[GGA-PBE] Ga₅AlSiAs₅ (R3, rhombohedral), pair in the far arrangement: pair interaction energy (negative = attractive) = 0.027 eV